{"compound": "a-SiO2 (4.1 OH/nm²)", "system": "band of the Si-O stretch of OH bonded to Si (the lower in wavenumber of 2 such; one mode per cell) at the reacting site after the step O-H* + O-Hf(OH)3* → (O)2Hf(OH)2* + H2O (earlier: HfCl4 binds at O-H and loses Cl as HCl, then H2O replaces the grafted group's Cl with OH, releasing HCl (three times)), 1.5 nm² surface cell", "method": "GGA-PBEsol", "remark": "not checked against measurements; one small patch, and a learned potential made the glass; the product may have lower forms", "IR intensity per cell with the field normal to the surface [km/mol]": 22}